DFT results

Q: What does PBEsol give for AgCaYF6 [P3]?
A: The electron effective mass m* is 0.65 mₑ.